Computed values

We ran DFT (PBE) on LiNa2Sb3S6 (P2/m) and found that its average volume per atom is 21.2 Å³/atom.
We ran PET-OMat-S (machine-learned potential) on Ti4Hf3N7 (Immm) and found that its average volume per atom is 10.6 Å³/atom.
We ran DFT (PBEsol) on ordered W0.5Mo0.5 (R-3m) and found that its average volume per atom is 15.9 Å³/atom.
We ran PET-MAD-S 1.6 (machine-learned potential) on TaNbHf2Si4 (Pmmm) (at 12 GPa) and found that its average volume per atom is 15.3 Å³/atom.